First-principles data

r²SCAN predicts that Ho3Pt2Ga9 (Immm) (remark: 4f moments left out) has a net magnetic moment μ of 0.00 Bohr magnetons per atom.

HSE predicts that Bi2(SeO3)2(SeO4) (C2/c) has a computed lowest direct bandgap of 5.10 eV and a computed band gap including spin-orbit coupling of 4.53 eV.

HSE predicts that KNaMg3O4 (P-1) has a computed VBM–CBM gap of 4.27 eV.

r²SCAN predicts that the AgMg15S16(100) surface (I4/mmm) has a surface energy σ of 0.49 J/m^2.